HSE run on BaHgPdF6 (C2) finished: computed bandgap energy = 3.52 eV
HSE run on Rb2CuMgCl5 (Cmc21, no. 36) finished: computed bandgap energy = 3.88 eV